Computed values

Q: What does ωB97M-V//r2SCAN+rVV10 give for the reaction Zr* + 4 F* + 3 CH4(g) → Zr vacancy + ZrF(CH3)3(g) + 3 HF(g) at a top Zr atom (originally bonded to 6 F; already out on the surface, 6.4 Å from its lattice site) on fluorinated m-ZrO$_2$($\bar{1}$11), F areal density 18.0 × 10¹⁴ cm⁻² (1.33 nm² supercell with the surface rebuilt) (remark: r2SCAN+rVV10 missed its lab check on which materials etch; the last uptake includes an O atom's return to its site; the surface has many rebuilt forms, and lower ones may exist; the surface is metastable, as it has a lower form)?
A: The overall reaction energy per removed atom is 9.82 eV.